Computed values

Q: What does rev-vdW-DF2 give for diffusion of the Si vacancy along the coincidence interface of Si-terminated CoSi2(111) with two sheets of graphene (matched at 3:7 surface cells, rotated by 10.9°, graphene strained by 0.1% and 0.1%) (remark: the same calculation in r2SCAN missed its lab check; an idealized interface)?
A: The migration barrier (along [-101]) is 1.22 eV, the migration barrier (along [1-21]) is 1.22 eV, the migration barrier in the easiest direction minus the bulk's is -0.40 eV and the migration barrier in the easiest direction minus the bulk's, plus the segregation energy is -1.12 eV.